DFT results

| Compound | Case | Method | Remark | Result |
|---|---|---|---|---|
| dissociative electron attachment to gas-phase MnH(CO) producing MnH⁻ and CO | - | CCSD(T)//ωB97X-D3(BJ) | not checked against measurements; spin-contaminated | reaction threshold energy from thermochemistry at 0 K -0.32 eV |
| amorphous 1:4:1 indium-gallium-zinc oxide | Ga atom (bonded to 4 O; 3.53 Å from the defect) at an O vacancy holding one H (charge +1; as H on metal; the missing O was bonded to 1 In and 2 Ga; nearest metals Ga at 1.9 Å, In at 2.5 Å, Ga at 2.9 Å, Ga at 2.9 Å and Ga at 3.3 Å) | r2SCAN meta-GGA | not checked against measurements; a learned potential made the glass; without the cell's charged background, about 0.2 eV higher per unit of positive charge; with the core hole its sign may differ | initial-state gallium 1s core-electron binding energy minus its mean value in the film without defects -0.12 eV; initial-state ΔBE(Ga 1s) vs. the same atom without the defect 0.18 eV |
| Mg-doped 180° (010) domain wall (Mg on the Hf site) in the polar orthorhombic Pca2_1 phase of Hf₀.₅Zr₀.₅O₂ | with the tetragonal pattern reversed and the polar layers in register, which is locally Pbca, cations ordered in planes that alternate along c, charge -2, defect at (0, 0, 0) of the non-polar parent's cell, one defect per 53 Å² of wall, wall moving with oxygen crossing the cation plane | r2SCAN on r2SCAN+rVV10 geometries | not checked against measurements | activation energy for motion of an equal area of pristine domain wall 0.774 eV |
| amorphous oxide of In and Ga in the atomic ratio 3:1 | In atom (bonded to 5 O; to 6 O without the defect; 3.92 Å from the defect) at interstitial H (charge -1; as a hydroxyl; nearest metals In at 2.6 Å, In at 2.6 Å, In at 2.7 Å, Ga at 2.8 Å and Ga at 2.9 Å) | HSE06 on r2SCAN geometries | such values missed their lab check, which had only other elements; a learned potential made the glass; it may ionize in a larger cell; metals trap two of the electrons, and in HSE06 such forms are almost never as stable as charge +1; the sign means little, as η is near 1 | ¹¹⁵In NQCC (C_Q) -270 MHz |
| fcc Al(100) with one adsorbed H atom per cell | 128 Å² surface cell | r2SCAN meta-GGA | - | average Al-H bonding distance, added atoms to substrate atoms 1.77 Å |
| pair of neutral S and Sb atoms in vacuum | lowest electronic state found | scalar-relativistic r2SCAN | - | highest occupied molecular orbital (HOMO) energy at r = 0.6 Å -3.17 eV; highest occupied molecular orbital (HOMO) energy at r = 0.7 Å -2.79 eV; highest occupied molecular orbital (HOMO) energy at r = 0.8 Å -2.78 eV; highest occupied molecular orbital (HOMO) energy at r = 0.9 Å -2.77 eV; highest occupied molecular orbital (HOMO) energy at r = 1 Å -2.81 eV; highest occupied molecular orbital (HOMO) energy at r = 1.1 Å -2.88 eV |
| InGaZnO₄ in a low-density amorphous state at 5.24 g/cm³ | Zn atom (bonded to 3 O at 1.87 to 1.94 Å), defect-free, quenched sample 6 | r2SCAN with semicore states | such values missed their lab check; a learned potential made the glass | nuclear quadrupole coupling constant C_Q of ⁶⁷Zn 49.2 MHz |
| gaseous SnMe3(dmp) | name: (3-dimethylaminopropyl)trimethyltin | ωB97M-V//ωB97X-D3(BJ) | - | cation relaxation energy (E_rearranged − E_neutral geometry) -1.17 eV |
| the reaction Rh(CH3C(O)CHC(CH2)O)(acac)* → Rh(acac)* + CH3C(O)CHC(CH2)O* on Rh(111) precovered with 2.5 I per nm² | 1.57 nm² cell, acac: acetylacetonate | RPBE//rev-vdW-DF2 | this method puts whole depositions too far uphill | reaction energy for separately adsorbed reactants and products 0.04 eV |
| SiHI₃* → SiHI₂* + I* on the Si-terminated C54-TiSi₂(111) surface | - | rev-vdW-DF2 | this method missed its lab check | forward activation barrier from the adsorbed reactant 0.22 eV; TS energy vs. gas-phase reactant -0.45 eV |
| gas-phase reaction HfCp2(OMe)2 → HfCp2(OMe) + OMe | - | PBE0-D3(BJ) | - | reactant Hf-O distance to the leaving group 1.953 Å; total WMBO to the leaving ligand 0.93; relaxed force constant of the bond that breaks 239 N/m; Σq_Bader over the atoms of the leaving ligand, reactant state -0.67 e; vertical bond dissociation energy, electronic energy only 460 kJ/mol |
| Σ3 (111) symmetric tilt grain boundary about the [11̄0] axis in CsCl-type RuAl, with Ni substituting for Ru | 1.62 solute atoms per nm² | r2SCAN meta-GGA | not checked against measurements; the solute's site lies off the boundary plane | most-stable-site segregation energy, bulk RuAl same-site reference, negative when bound 0.18 eV |
| clean (110) facet of W | reaction [C5H4N]* + Mo(NtBu)2(NMe2)2 → NMe2* + [C5H4N]Mo(NtBu)2(NMe2)* (Mo(NtBu)2(NMe2)2 = bis(tert-butylimido)bis(dimethylamido)molybdenum) at a full inhibitor layer of pyridine (bound by pyridine → C5H4N* + ½ H2; 4.7 per nm²), less one molecule per cell,, 1.48 nm² cell, gas at 10 Pa | transition-state theory on rev-vdW-DF2//r2SCAN+rVV10 | not checked against measurements; with estimated vibrations | Arrhenius activation energy at 250 °C, relative to the adsorbed state 2.87 eV; log10 of the rate constant from the adsorbed state in s⁻¹ at 250 °C -18.4; log k_b (base 10, backward reaction, s⁻¹) at 250 °C 3.7; log10 of the site-normalised forward rate (s⁻¹) at 250 °C, reverse step neglected -25.2 |
| a free-standing (001) film of 2 cation layers cut from polar orthorhombic (Pca21) HfO2 | polar axis c, with 2 H2O taken up on each face and 1 × (H⁺ taken off on the positive face and H⁺ added on the negative face) per 26 Å² cell | LDA on r2SCAN+rVV10 geometries | not checked against measurements; sensitive to the arrangement of H | ΔE_vac (P+ surface minus P− surface) -0.16 eV |
| IrH(PF₃)₄(a) → Ir(PF₃)₄(a) + H(a) on IrAl(110)-Al/Ir | - | optB88-vdW//rev-vdW-DF2 | the same calculation in rev-vdW-DF2 missed its lab check; no saddle, as the path falls straight to the products; further bonds break past the saddle | forward barrier on the proposed reaction coordinate, measured from the adsorbed reactant 0.49 eV; apparent barrier along the proposed path, referenced to the gas-phase reactant -0.29 eV |
| non-crystalline GeS₂ | reaction Ge-S + H2O → Ge-OH + H-S of one molecule with one Ge-S bond, at one 2.15 Å bond picked for a low transition state, with the attacked Ge bonded to 3 S, and the leaving S to 2 Ge at an angle of 105° to the bond | r2SCAN+rVV10 | a learned potential made the glass | ZPE(pre-reaction complex) − ZPE(free molecule) − ZPE(empty glass) 0.06 eV |
| gas-phase DEA reaction GeHF₂Cl + e⁻ → GeHF₂⁻ + Cl | - | r2SCAN-D4//ωB97X-D3(BJ) | not checked against measurements | reaction threshold energy from thermochemistry at 0 K 1.55 eV |
| the reaction CoH(PF3)4* + H* → Co(PF3)4* + H2* on Si-terminated CoSi2(111) | - | r2SCAN+rVV10//rev-vdW-DF2 | this method puts whole depositions too far uphill; the surface itself rearranges | reaction energy for separately adsorbed reactants and products 1.26 eV |
| Ti₂GeC MAX phase | r2SCAN structure | DFT (PBEsol) | - | (ρ₀λ)_a, constant mean free path 11.9 ×10⁻¹⁶ Ω m²; ρ₀λ product along c (constant mean free path approximation) 14.8 ×10⁻¹⁶ Ω m²; constant-mean-free-path ρλ (harmonic mean over the three principal axes) 12.7 ×10⁻¹⁶ Ω m² |
| bare rutile SnO2(110) | ordered monolayer of the phosphonic acid C18H39O3P (R-PO(OH)2 → RPO3H* + H*, R = octadecyl, H* on a surface anion) | r2SCAN+rVV10 on rev-vdW-DF2 geometries | not checked against measurements; sensitive to the slab's thickness; a small difference, which magnifies errors; at one density or more, not every molecule is bonded to the surface; at one density or more, protons moved, so the layer isn't quite the equation's product; at one density or more, a proton has passed between the heads, so the equation gives their average form | ΔE_rxn per additional molecule for a coverage change from 3.11 to 4.66 nm⁻² (exothermic if negative) -2.8 eV |
| beta-Si₃N₄ | substitutional Ge impurity at the N site (Ge_N), on the N site with 3 Si neighbours at a mean 1.74 Å, net spin 1 μB at charge -2 and 0 μB at charge -3 | HSE06 hybrid DFT | it has rearranged away from the named sites; one charge is never the lowest (negative U); such values missed their lab check | reorganization energy in charge state -2, from the optimized geometry of charge state -3 1.68 eV; HR factor, q = -2, starting at the q = -3 geometry 31; ħΩ (charge -2, -2/-3 configuration coordinate) 49 meV; reorganization energy in charge state -3, from the optimized geometry of charge state -2 1.48 eV; HR factor, q = -3, starting at the q = -2 geometry 23; ħΩ (charge -3, -2/-3 configuration coordinate) 60 meV |
| pair of neutral P and As atoms in vacuum | lowest electronic state found, head-on collision, by centre-of-mass energy | scalar-relativistic CCSD(T) | not checked against measurements | apsis of the collision at 1 eV 1.585 Å; apsis of the collision at 3 eV 1.533 Å; apsis of the collision at 10 eV 1.410 Å; apsis of the collision at 30 eV 1.223 Å; apsis of the collision at 100 eV 0.950 Å; apsis of the collision at 300 eV 0.712 Å |
| dissociation of Ir(acac)2* into Ir(acac)* and acac* on the Ir(211) surface | acac: acetylacetonate | RPBE//rev-vdW-DF2 | this method puts whole depositions too far uphill | reaction energy for separately adsorbed reactants and products -0.79 eV |
| methylated a-SiO₂ (SiOCH model) with 2.8 Si-CH₃ and 1.4 OH per nm² | reaction CHO2* + H2 → HCOOH + H* at a full inhibitor layer of HCOOH (bound by HCOOH + OH* → CHO2* + H2O; 1.4 per nm²), 1.45 nm² cell, gas at 10 Pa | transition-state theory on HSE06-D3(BJ)//r2SCAN+rVV10 | r2SCAN+rVV10 missed its lab check on layers' densities and losses; one patch of a glass that a learned potential made; the slab may have a lower form | Arrhenius activation energy at 250 °C, relative to the adsorbed state 1.82 eV; log10 of the rate constant from the adsorbed state in s⁻¹ at 250 °C -8.5; log k_b (base 10, backward reaction, s⁻¹) at 250 °C 1.3; log10 of the reaction probability at 250 °C -20.4 |